Crystal; Space group; Case; Method; Remark; Result
UNi2Si2; I4/mmm, No. 139; -; r²SCAN; -; "plasma frequency anisotropy ω_p,mid/ω_p,max along the principal axes 1; solar absorptance of a flat surface 46 %; daylight transmittance at a film thickness of 10 nm 32 %; localized surface plasmon resonance quality factor −ε_1/ε_2 at 633 nm 0.09; reflectance at 633 nm 52 %; polarised reflectance contrast ΔR at 633 nm 4 points"
NbSiSe; P4/nmm, No. 129; -; r²SCAN; -; "plasma frequency anisotropy ω_p,mid/ω_p,max along the principal axes 1; solar absorptance of a flat surface 57 %; daylight transmittance at a film thickness of 10 nm 36 %; localized surface plasmon resonance quality factor −ε_1/ε_2 at 633 nm 0.00; reflectance at 633 nm 39 %; polarised reflectance contrast ΔR at 633 nm 3 points"
AlTi2O4; Fd-3m, No. 227; -; r²SCAN; -; "plasma frequency anisotropy ω_p,mid/ω_p,max along the principal axes 1; solar absorptance of a flat surface 52 %; daylight transmittance at a film thickness of 10 nm 79 %; localized surface plasmon resonance quality factor −ε_1/ε_2 at 633 nm 1.01; reflectance at 633 nm 55 %; ⟨ε_2^inter⟩ (λ = 800–2500 nm) 22.0"
PrRh2SbN; Cmcm; -; r²SCAN; -; "plasma frequency anisotropy ω_p,mid/ω_p,max along the principal axes 0.98; solar absorptance of a flat surface 48 %; daylight transmittance at a film thickness of 10 nm 29 %; localized surface plasmon resonance quality factor −ε_1/ε_2 at 800 nm 0.00; reflectance at 800 nm 52 %; polarised reflectance contrast ΔR at 800 nm 12 points"
MnHf2S4; Fd-3m, No. 227; -; r²SCAN; -; "plasma frequency anisotropy ω_p,mid/ω_p,max along the principal axes 1; solar absorptance of a flat surface 64 %; daylight transmittance at a film thickness of 10 nm 80 %; localized surface plasmon resonance quality factor −ε_1/ε_2 at 633 nm 0.00; reflectance at 633 nm 9 %; polarised reflectance contrast ΔR at 633 nm 0 points"
In3Ga4; Pbcm, No. 57; -; r²SCAN; -; "plasma frequency anisotropy ω_p,mid/ω_p,max along the principal axes 0.99; solar absorptance of a flat surface 11 %; daylight transmittance at a film thickness of 10 nm 11 %; localized surface plasmon resonance quality factor −ε_1/ε_2 at 633 nm 2.18; reflectance at 633 nm 89 %; polarised reflectance contrast ΔR at 633 nm 1 points"
MgAgGa; Pnma, No. 62; -; r²SCAN; -; "plasma frequency anisotropy ω_p,mid/ω_p,max along the principal axes 0.93; solar absorptance of a flat surface 30 %; daylight transmittance at a film thickness of 10 nm 15 %; localized surface plasmon resonance quality factor −ε_1/ε_2 at 300 nm 1.71; reflectance at 300 nm 73 %; polarised reflectance contrast ΔR at 300 nm 4 points"
TbSb; Fm-3m, No. 225; -; r2SCAN+rVV10; -; "plasma frequency anisotropy ω_p,mid/ω_p,max along the principal axes 1; solar absorptance of a flat surface 60 %; daylight transmittance at a film thickness of 10 nm 36 %; localized surface plasmon resonance quality factor −ε_1/ε_2 at 633 nm 0.00; reflectance at 633 nm 39 %; polarised reflectance contrast ΔR at 633 nm 0 points"
rocksalt LaTe; Fm-3m, No. 225; -; r²SCAN; -; "plasma frequency anisotropy ω_p,mid/ω_p,max along the principal axes 1; solar absorptance of a flat surface 52 %; daylight transmittance at a film thickness of 10 nm 73 %; localized surface plasmon resonance quality factor −ε_1/ε_2 at 633 nm 0.13; reflectance at 633 nm 33 %; polarised reflectance contrast ΔR at 633 nm 0 points"
CoTi2NbS6; R-3, No. 148; -; r²SCAN; -; "plasma frequency anisotropy ω_p,mid/ω_p,max along the principal axes 1; solar absorptance of a flat surface 59 %; daylight transmittance at a film thickness of 10 nm 46 %; localized surface plasmon resonance quality factor −ε_1/ε_2 at 633 nm 0.00; reflectance at 633 nm 38 %; polarised reflectance contrast ΔR at 633 nm 9 points"
Sr2AlRhO6; Fm-3m, No. 225; -; r²SCAN; -; "plasma frequency anisotropy ω_p,mid/ω_p,max along the principal axes 1; solar absorptance of a flat surface 72 %; daylight transmittance at a film thickness of 200 nm 7 %; localized surface plasmon resonance quality factor −ε_1/ε_2 at 555 nm 0.00; reflectance at 555 nm 10 %"
Sc2NbRu3; Cmmm, No. 65; -; r²SCAN; -; "plasma frequency anisotropy ω_p,mid/ω_p,max along the principal axes 0.91; solar absorptance of a flat surface 44 %; daylight transmittance at a film thickness of 10 nm 17 %; localized surface plasmon resonance quality factor −ε_1/ε_2 at 633 nm 0.00; reflectance at 633 nm 56 %; polarised reflectance contrast ΔR at 633 nm 2 points"
DyZrPb; P4/nmm, No. 129; -; r²SCAN; -; "plasma frequency anisotropy ω_p,mid/ω_p,max along the principal axes 1; solar absorptance of a flat surface 51 %; daylight transmittance at a film thickness of 10 nm 24 %; localized surface plasmon resonance quality factor −ε_1/ε_2 at 300 nm 0.00; reflectance at 300 nm 34 %; polarised reflectance contrast ΔR at 300 nm 6 points"
Li3SnGe2; I41/a; -; r²SCAN; -; "plasma frequency anisotropy ω_p,mid/ω_p,max along the principal axes 1; solar absorptance of a flat surface 49 %; daylight transmittance at a film thickness of 10 nm 22 %; localized surface plasmon resonance quality factor −ε_1/ε_2 at 633 nm 0.00; reflectance at 633 nm 52 %; polarised reflectance contrast ΔR at 633 nm 12 points"
LaPt; Cmcm, No. 63; -; r²SCAN; -; "plasma frequency anisotropy ω_p,mid/ω_p,max along the principal axes 0.86; solar absorptance of a flat surface 47 %; daylight transmittance at a film thickness of 10 nm 32 %; localized surface plasmon resonance quality factor −ε_1/ε_2 at 633 nm 0.00; reflectance at 633 nm 40 %; polarised reflectance contrast ΔR at 633 nm 5 points"
Na3IrB; P4/nmm; -; r²SCAN; -; "plasma frequency anisotropy ω_p,mid/ω_p,max along the principal axes 1; solar absorptance of a flat surface 31 %; daylight transmittance at a film thickness of 10 nm 72 %; localized surface plasmon resonance quality factor −ε_1/ε_2 at 633 nm 1.80; reflectance at 633 nm 68 %; polarised reflectance contrast ΔR at 633 nm 33 points"
KLa2Mn2O7; I4/mmm, No. 139; -; r²SCAN; only rough, in a semimetal; plasma frequency anisotropy ω_p,mid/ω_p,max along the principal axes 1
Sc3InO2; Pmmn, No. 59; -; r²SCAN; -; "plasma frequency anisotropy ω_p,mid/ω_p,max along the principal axes 0.54; solar absorptance of a flat surface 52 %; daylight transmittance at a film thickness of 10 nm 25 %; localized surface plasmon resonance quality factor −ε_1/ε_2 at 633 nm 0.00; reflectance at 633 nm 46 %; polarised reflectance contrast ΔR at 633 nm 5 points"
MgAuAl; P4/nmm, No. 129; -; r²SCAN; -; "plasma frequency anisotropy ω_p,mid/ω_p,max along the principal axes 1; solar absorptance of a flat surface 25 %; daylight transmittance at a film thickness of 10 nm 33 %; localized surface plasmon resonance quality factor −ε_1/ε_2 at 300 nm 1.26; reflectance at 300 nm 67 %; polarised reflectance contrast ΔR at 300 nm 1 points"
Sc2GeTe; R-3m, No. 166; -; r²SCAN; -; "plasma frequency anisotropy ω_p,mid/ω_p,max along the principal axes 1; solar absorptance of a flat surface 56 %; daylight transmittance at a film thickness of 10 nm 35 %; localized surface plasmon resonance quality factor −ε_1/ε_2 at 532 nm 0.00; reflectance at 532 nm 39 %; polarised reflectance contrast ΔR at 532 nm 8 points"
1T-TaS2; -; -; r²SCAN; -; "plasma frequency anisotropy ω_p,mid/ω_p,max along the principal axes 1; solar absorptance of a flat surface 55 %; daylight transmittance at a film thickness of 10 nm 58 %; localized surface plasmon resonance quality factor −ε_1/ε_2 at 633 nm 0.15; reflectance at 633 nm 45 %; polarised reflectance contrast ΔR at 633 nm 33 points"
Li2BaY4Te6; P3m1; -; r²SCAN; -; "plasma frequency anisotropy ω_p,mid/ω_p,max along the principal axes 1; solar absorptance of a flat surface 62 %; daylight transmittance at a film thickness of 10 nm 79 %; localized surface plasmon resonance quality factor −ε_1/ε_2 at 633 nm 0.00; reflectance at 633 nm 15 %; polarised reflectance contrast ΔR at 633 nm 2 points"
Ta3W2; I4/mmm, No. 139; -; r2SCAN+rVV10; -; "plasma frequency anisotropy ω_p,mid/ω_p,max along the principal axes 1; solar absorptance of a flat surface 36 %; daylight transmittance at a film thickness of 10 nm 22 %; localized surface plasmon resonance quality factor −ε_1/ε_2 at 633 nm 0.00; reflectance at 633 nm 53 %; polarised reflectance contrast ΔR at 633 nm 1 points"
Nd3GeS2; Immm, No. 71; -; r²SCAN; -; "plasma frequency anisotropy ω_p,mid/ω_p,max along the principal axes 0.91; solar absorptance of a flat surface 61 %; daylight transmittance at a film thickness of 10 nm 48 %; localized surface plasmon resonance quality factor −ε_1/ε_2 at 633 nm 0.00; reflectance at 633 nm 33 %; polarised reflectance contrast ΔR at 633 nm 4 points"
Y2C3; I-43d; -; r²SCAN; only rough, in a semimetal; plasma frequency anisotropy ω_p,mid/ω_p,max along the principal axes 1
Y5Sn2Te5; I4/mmm, No. 139; -; r²SCAN; -; "plasma frequency anisotropy ω_p,mid/ω_p,max along the principal axes 1; solar absorptance of a flat surface 55 %; daylight transmittance at a film thickness of 200 nm 0.00 %; localized surface plasmon resonance quality factor −ε_1/ε_2 at 555 nm 0.00; reflectance at 555 nm 27 %; polarised reflectance contrast ΔR at 555 nm 7 points"
V2H; P42/mnm; -; r²SCAN; -; "plasma frequency anisotropy ω_p,mid/ω_p,max along the principal axes 0.80; solar absorptance of a flat surface 40 %; daylight transmittance at a film thickness of 10 nm 19 %; localized surface plasmon resonance quality factor −ε_1/ε_2 at 633 nm 0.00; reflectance at 633 nm 56 %; polarised reflectance contrast ΔR at 633 nm 3 points"
Ti4TaN4; I4/m, No. 87; -; r²SCAN; -; "plasma frequency anisotropy ω_p,mid/ω_p,max along the principal axes 1; solar absorptance of a flat surface 37 %; daylight transmittance at a film thickness of 200 nm 0.00 %; localized surface plasmon resonance quality factor −ε_1/ε_2 at 555 nm 0.52; reflectance at 555 nm 66 %; polarised reflectance contrast ΔR at 555 nm 0 points"
Zr9Ru; P4/m, No. 83; -; r²SCAN; -; "plasma frequency anisotropy ω_p,mid/ω_p,max along the principal axes 0.64; solar absorptance of a flat surface 37 %; daylight transmittance at a film thickness of 10 nm 24 %; localized surface plasmon resonance quality factor −ε_1/ε_2 at 633 nm 0.16; reflectance at 633 nm 55 %; polarised reflectance contrast ΔR at 633 nm 1 points"
Bi2GaO5; Cmc2_1, No. 36; wavelength: 555, thickness: 200; r²SCAN; only rough, in a semimetal; plasma frequency anisotropy ω_p,mid/ω_p,max along the principal axes 0.64
HfTiNb4S18; Pm; -; r²SCAN; -; "plasma frequency anisotropy ω_p,mid/ω_p,max along the principal axes 0.37; solar absorptance of a flat surface 58 %; daylight transmittance at a film thickness of 10 nm 57 %; localized surface plasmon resonance quality factor −ε_1/ε_2 at 633 nm 0.00; reflectance at 633 nm 39 %; polarised reflectance contrast ΔR at 633 nm 29 points"
NdScTe6; C2/m, No. 12; -; r2SCAN+rVV10; -; "plasma frequency anisotropy ω_p,mid/ω_p,max along the principal axes 0.98; solar absorptance of a flat surface 42 %; daylight transmittance at a film thickness of 10 nm 45 %; localized surface plasmon resonance quality factor −ε_1/ε_2 at 1064 nm 2.41; reflectance at 1064 nm 70 %; polarised reflectance contrast ΔR at 1064 nm 64 points"